Formula, Space group, Case, Theory, Result
Hf3 S4 Se2, Cm, +1% biaxial strain in the (010) plane, PBE+D3(BJ), largest S–ligand distance in the first coordination shell 2.553 Å; strain along the (010) plane normal -0.229 %
Nb1 S8 W3, Pmm2, -, PBE+D3(BJ), largest S–ligand distance in the first coordination shell 2.450 Å
S2 Se2 Sn1 Ti1, Cm, -2.4% uniaxial strain along [100], PBE, largest S–ligand distance in the first coordination shell 2.697 Å; average transverse strain 0.676 %
ordered Hf0.75Zr0.25S2, C2/m, +1.6% uniaxial strain along [001], PBE+D3(BJ), largest S–ligand distance in the first coordination shell 2.571 Å; average transverse strain -0.272 %
Cd4SeSTe2, Pm, -2.4% biaxial strain in the (001) plane, r2SCAN, largest S–ligand distance in the first coordination shell 2.612 Å; strain along the (001) plane normal 2.639 %
Mo1 Re1 S4, Cm, -1.2% uniaxial strain along [010], PBE+D3(BJ), largest S–ligand distance in the first coordination shell 2.449 Å; average transverse strain 0.342 %
ordered PbS0.875Se0.125, P2/m, +1.5% biaxial strain in the (001) plane, r2SCAN, largest S–ligand distance in the first coordination shell 3.022 Å; strain along the (001) plane normal -1.579 %
Ge1 Pb1 S2, Pmc21, -1.5% uniaxial strain along [100], rev-vdW-DF2, largest S–ligand distance in the first coordination shell 2.491 Å; average transverse strain 0.621 %